First-principles data

According to HSE06 (partly with r2SCAN force constants) + T-matrix and Boltzmann transport, interstitial Mg in ZnInGaO4 in R3m (ordered model, charge +2, no free-carrier scattering, 1e20 defects/cm³) (remark: the same calculation in r2SCAN missed its lab check on dopants that give free carriers; the defect's scattering is probably a little low; the real, disordered material conducts heat much less well) has a mean phonon relaxation rate due to defect scattering at 0.5 THz of 0.021 ns⁻¹, a mean phonon relaxation rate due to defect scattering at 1 THz of 0.32 ns⁻¹, a mean phonon relaxation rate due to defect scattering at 1.5 THz of 1.9 ns⁻¹, a mean phonon relaxation rate due to defect scattering at 2 THz of 7.8 ns⁻¹, a mean phonon relaxation rate due to defect scattering at 3 THz of 99 ns⁻¹ and a mean phonon relaxation rate due to defect scattering at 4 THz of 140 ns⁻¹.

According to transition-state theory on r2SCAN+rVV10, the reaction O-H* + ZrCl4 → O-ZrCl3* + HCl at a full inhibitor layer of (dimethylamino)trimethylsilane (bound by SiMe3(NMe2) + H* → SiC3H9* + C2H7N; 2.8 per nm²) on amorphous SiO2 surface bearing 4.1 OH groups per nm² (1.45 nm² surface unit cell, gas-phase pressure of 10 Pa) (remark: not checked against measurements; one patch of a glass that a learned potential made; the slab has a lower form; with estimated vibrations) has a common logarithm of the net per-site reaction rate in s⁻¹ at 150 °C, competition from other reactions ignored of -8.4, a common logarithm of the net per-site reaction rate in s⁻¹ at 250 °C, competition from other reactions ignored of -7.1 and a common logarithm of the net per-site reaction rate in s⁻¹ at 350 °C, competition from other reactions ignored of -6.1.